Simulation summary

formula & symmetry & case & method & remark & result \\
\hline
cubic ordered AlSb$_{0.75}$As$_{0.25}$ & P$\bar{4}$3m & oxygen substituting for arsenic (OAs), chemically ordered alloy & HSE06 & a further charge may be stable; this method missed its lab check & highest stable charge 1 e; lowest stable charge -1 e \\
BiSbTe3 & P2/m & vanadium (V, which isn't a vacancy) on Bi's site, an ordered alloy & DD-RSH-CAM & a further charge may be stable; this method missed its lab check & highest stable charge 0.00 e; lowest stable charge -1 e \\
MgAl2O4 spinel & Fd-3m & Nb on Mg's site & r2SCAN with HSE06 band edges & a further charge may be stable & highest stable charge 3 e \\
bixbyite Sc$_2$O$_3$ & - & tungsten in an interstitial position (W$_{\mathrm{i}}$) & r2SCAN with HSE06 band edges & a lower state may be missing; a further charge may be stable & highest stable charge 6 e; lowest stable charge 0.00 e \\
luzonite-type Ga$_{0.75}$Al$_{0.25}$As & - & silver substituting for gallium (AgGa), chemically ordered alloy & DD-RSH-CAM & a charge may not be stable & highest stable charge 1 e; lowest stable charge -2 e \\
ferroelectric LiNbO3 & R3c & Ag on Nb's site & DD-RSH-CAM & the carriers may be the host's own; a charge may not be stable; a further charge may be stable & highest stable charge 6 e \\